Compound, Space group, Case, Functional, Remark, Result
RuO4 adsorbed on the clean m-HfO2(001) surface, -, "non-dissociative adsorption, θ = 0.95 nm⁻²", HSE06-D3//r²SCAN+rVV10, "not checked against measurements; the surface is metastable, as it has a lower form; a bond of the surface opens", "adsorption energy, defined as E(adsorbate/surface) − E(surface) − E(free adsorbate) -3.58 eV"
"CH3CH(CH3)CH3* → CH3CH(CH2)CH3* + H* on η2-CuAl(001) (Al/Cu-terminated, axis convention b < c < a)", -, -, harmonic transition-state theory on optB88-vdW//rev-vdW-DF2, the same calculation in rev-vdW-DF2 missed its lab check on barriers, "lg(k_fwd/s⁻¹) at 200 °C -2.1; lg(k_fwd/s⁻¹) at 300 °C 0.3; lg(k_fwd/s⁻¹) at 400 °C 2.1; log10 kb (s⁻¹ per site, unit coverages) at 300 °C -0.7; log10 γ at 300 °C, γ = reaction probability per gas-surface collision -10.9"
"Ni(PF3)4 adsorbed on (111)-oriented, Ni/Si-terminated NiSi after prior adsorption of 1.9 PF3 per nm²", -, supercell area of 1.54 nm², rev-vdW-DF2, this method missed its lab check on clean surfaces, energy of adsorption (negative = exothermic) -0.67 eV; ΔΔE_ads vs. clean surface (positive = weaker binding) -0.14 eV
epitaxial Al0.25Ga0.75N constrained to the in-plane lattice of its GaN(0001) substrate, -, N atom (bonded to 4 Ga at 1.98 to 2.15 Å and 1 Al at 2.21 Å; 4.9 Å from the defect's centre; 1.4 Å into the GaN from the interface at the Ga face (0001) of GaN) at an N vacancy (charge +3; 3.5 Å into the Al0.25Ga0.75N from the interface at the Ga face (0001) of GaN) in a stack, r²SCAN ΔSCF on HSE06 geometries, atoms' shifts narrowly missed their lab check; one small model of the interface; the alloy is an ordered stand-in, N 1s CLS vs. the mean BE in the defect-free GaN interior 1.20 eV
otherwise H-covered Si(110), -, "band of the Si-H stretch of SiH bonded to three Si (the lower in wavenumber of 2 such; one mode per cell) at the reacting site after the step H2O(g) → OH* + H* (at two bonded surface atoms (bare Si and bare Si)), 1.3 nm² cell", r²SCAN+rVV10, the product may have lower forms, harmonic frequency 2095 cm-1; anharmonic frequency (Morse estimate) 2012 cm-1; harmonic frequency with H replaced by D 1506 cm-1
cubic indium(III) oxide, -, "C incorporated on the O sublattice neighboring Sn incorporated on the In sublattice, charge 0, spin 1/2, on the In site with 6 O at a mean 2.18 Å, about C1 symmetry, nucleus: O with 1 Sn at 2.16 Å and 3 In at 2.16 to 2.29 Å, 2.88 Å from the atom with the most spin", r²SCAN on HSE06 geometries, in a test radical the isotropic part was over 25% off the all-electron value, "isotropic ¹⁷O hyperfine constant A_iso -27.6 MHz; axial component of the ¹⁷O hyperfine tensor, (A∥ − A_iso)/2 -9.22 MHz"
Ru, P63/mmc, "ordered alloy with Ga on 1 of 16 Ru sites, neutral Ru15Ga cell of symmetry P-6m2, in tension along [0001], other stresses relaxed", RPBE, -, true tensile stress σ at ε = 1% 4.23 GPa; true tensile stress σ at ε = 2.5% 10.1 GPa; true tensile stress σ at ε = 5% 18.5 GPa; true tensile stress σ at ε = 7.5% 24.8 GPa; true tensile stress σ at ε = 10% 28.1 GPa; true tensile stress σ at ε = 12.5% 28.5 GPa
α-gallium(III) nitride, -, "Be incorporated on the Ga sublattice neighboring P incorporated on the N sublattice, charge -1, atom: Ga with 3 N at 1.94 to 1.95 Å and 1 P at 2.20 Å, 2.2 Å from the defect", r²SCAN ΔSCF, "such values missed their lab check, which had only other elements", Ga 2p core-level shift relative to the perfect crystal -0.63 eV; initial-state contribution to the Ga 2p core-level shift relative to the perfect crystal -0.39 eV; final-state contribution to the Ga 2p core-level shift relative to the perfect crystal -0.24 eV
a single Ag adatom on α-cristobalite SiO2(101) with 2.4 OSiMe3 and 2.4 OH per nm², -, unreacted with the surface, rev-vdW-DF2, the same calculation in r2SCAN+rVV10 missed its lab check; an atom lies within the surface, "atomic binding energy to the surface, referenced to the atom in vacuum (positive if bound) 0.31 eV"
"fluorinated anatase TiO2(101), with 5.2 terminal F and 5.2 bridging F per nm², after adsorbing 5.2 HF per nm²", -, 1.16 nm² supercell, r²SCAN+rVV10, "a rebuilt layer, which a real surface needn't reach", E_HOMO of the slab's top half (vs. vacuum level) -9.19 eV; conduction band minimum of the slab's upper half relative to vacuum -6.30 eV
4H-silicon carbide, P6_3mc, "N incorporated on the C sublattice neighboring O incorporated on the C sublattice, C(h)–C(h) pair, M = 0 μB (q = +3), M = 1 μB (q = +2)", DD-r²SCAN, the pair isn't bound at some charges, configuration coordinate displacement ΔQ for the +3/+2 transition 3.10 amu^½ Å; maximum ionic displacement between the +3 and +2 charge states 0.61 Å
2H-MoTe2 (P63/mmc) with Zr on 4.17% of the Mo sites (5.4×10²⁰ cm⁻³), -, "bulk layered crystal, periodic array of neutral dopants, at the undoped r2SCAN+rVV10 lattice, site symmetry mm2, no spin-orbit coupling", LAK on r²SCAN+rVV10 geometries, "not checked against measurements; another form is close in energy, and other methods may prefer it; one dopant per cell can't show mixed charge states", number of free charge carriers in the host bands per impurity atom 0.00
"substrate-free Hf0.5Zr0.5O2 film 2 cation layers thick, cut parallel to the (101) plane of the tetragonal P42/nmc crystal", -, "hkl for a 3.6 × 3.6 × 5.2 Å cell, Hf/Zr planes alternating, 4 × (O → 2 F) per face per 45 Å²", r²SCAN+rVV10, "not checked against measurements; the film left that phase as it relaxed, and what it became depends on the search", "mean F–cation bond length, F with CN = 3 (cations), inside the film 2.27 Å; mean Bader charge, F with CN = 3 (cations), inside the film -0.79 e"
SiO2-covered Si(001), -, O atom (bonded to 2 Si at 1.60 to 1.67 Å with an angle of 156°; 3.5 Å from the defect's centre; 0.4 Å into the amorphous SiO2 from the interface) at a Si dangling bond (backed by three Si) (charge -1; 0.5 Å into the Si from the interface) in a stack, PBEsol ΔSCF on HSE06 geometries, atoms' shifts narrowly missed their lab check; one small model of the interface, O 1s BE shift vs. the same atom without the defect -0.51 eV; ΔEB^initial(O 1s) vs. the same atom without the defect -0.49 eV; final-state (screening) contribution to the O 1s binding energy shift relative to the same atom in the defect-free structure -0.02 eV
2H-MoS2 (P63/mmc) containing 2.3×10²¹ cm⁻³ substitutional Zr_Mo defects (12.5% of Mo sites), -, "layered bulk, neutral dopants in a periodic supercell, undoped r2SCAN+rVV10 lattice parameters, without SOC", LAK on r²SCAN+rVV10 geometries, the same calculation in HSE06 missed its lab check, calculated doping-induced band gap change between the host-like band edges -0.220 eV
a-In–Ga–Zn–O with cation ratio In:Ga:Zn = 3:1:1, -, "In atom (bonded to 6 O; 3.07 Å from the defect) at an O vacancy with one H 2.2 Å away (charge -1; as H on metal; the missing O was bonded to 2 In and 1 Zn; the metals nearest to the vacant site are In at 1.6 Å, Zn at 1.7 Å, In at 2.4 Å, Ga at 3.3 Å and In at 3.5 Å)", LAK on r²SCAN geometries, "such values missed their lab check, which had only other elements; a learned potential made the glass; it may ionize in a larger cell; metals trap two of the electrons, and in HSE06 such forms are almost never as stable as charge +1", ¹¹⁵In C_Q 197 MHz
polar orthorhombic (Pca21) HfO2 with Y on 6.25% of the cation sites and Nb on 6.25% of the cation sites, -, "in-plane lattice fixed to the polar phase's (001) plane at -2% biaxial strain, most stable orientation of this phase, one Hf28Y2Nb2O64 special quasirandom structure", GGA-PBEsol, not checked against measurements, calculated VBM–CBM gap (counting any defect levels) 3.1 eV
corundum (aluminum oxide), -, "Mg incorporated on the Al sublattice neighboring Zr incorporated on the Al sublattice, charge +1, spin 1/2, about C1 symmetry, nucleus: Al with 6 O at 1.85 to 1.95 Å, 3.28 Å from the atom with the most spin", HSE06, the isotropic part lacks core polarization, smallest-magnitude principal component of A(²⁷Al) -7.78 MHz; aluminum-27 A-tensor principal value ranked second by magnitude -9.46 MHz; principal ²⁷Al hyperfine coupling of largest magnitude -9.95 MHz
amorphous-phase HfOF2, -, "reaction Hf(NH3)2* + 4 F* → Hf vacancy + HfF4(NH3)2(g) at a top Hf atom (originally bonded to 6 F), 1.39 nm² supercell", rev-vdW-DF2//r²SCAN+rVV10, not checked against measurements; a state may be metastable; one site of one small amorphous model, etch product desorption energy 2.98 eV
zinc-blende gallium antimonide, -, "Be incorporated on the Ga sublattice neighboring antisite Ga on the Sb sublattice, charge -1, C3v symmetry, local vibrational mode: the highest of 2 found about its light atoms, 2-fold degenerate", r²SCAN, -, "harmonic vibrational frequency 507 cm-1; harmonic vibrational frequency (64-site supercell, single k-point) 501 cm-1"
otherwise uncovered (110) surface of InAs, -, "reaction H2(g) + Cl* → H* + HCl(g) (exchange with a surface group; the molecule's H atom bonds to the surface group's Cl atom, and the rest of the molecule stays on the surface) at a surface In atom, next to an H-covered As atom, in-plane cell area 1.57 nm²", rev-vdW-DF2//r²SCAN+rVV10, not checked against measurements; a lower path may exist, activation barrier from the adsorbed state 1.60 eV; ETS relative to separated reactants 1.52 eV; ΔE‡_rev (adsorbed products) 0.51 eV
reaction Al(CH3CH(CH2)CH3)* → Al* + CH3CH(CH2)CH3* on Al-terminated D023-ZrAl3(110), -, -, harmonic transition-state theory on r²SCAN+rVV10//rev-vdW-DF2, the same calculation in rev-vdW-DF2 missed its lab check on barriers, "lg(k_fwd/s⁻¹) at 200 °C 3.9; lg(k_fwd/s⁻¹) at 300 °C 5.4; lg(k_fwd/s⁻¹) at 400 °C 6.5; log10 kb (s⁻¹ per site, unit coverages) at 300 °C 5.8"
adsorbate-free Mo (110) facet, -, "surface Mo atom (bonded to 10 Mo, and to 2 C of the adsorbate; 0.1 Å above the adsorbate-free surface's top heavy atom) beside intact adsorbed RuCp2, surface coverage 0.89 nm⁻²", RPBE ΔSCF on r²SCAN+rVV10 geometries, "its lab check passed, but had no case like this; partly dissociated, with a bond stretched by over 18%", "Mo 3d5/2 binding energy (referenced to the Fermi level, calibrated to one measured line) 227.80 eV; molybdenum 3d5/2 core-electron binding energy shift (ΔCEBE) from the same level in the substrate -0.09 eV"
a shorted capacitor of wurtzite Ga0.67Sc0.33N (0001) between Zr-ended ZrN(111) electrodes, -, "8 cation planes thick, ordered alloy with zigzag chains of the rarer cation, rock-salt ZrN strained to fit the film, single domain", LDA on r²SCAN+rVV10 geometries, "the same calculation in r2SCAN+rVV10 missed its lab check; an interface reacted; carriers spilled into the film in r2SCAN+rVV10, so barriers and fields reflect a pinned band edge, not the interface; includes any change in the interface's bonding", change in electron barrier height on polarisation reversal (pointing away from the electrode minus towards it) -1.19 eV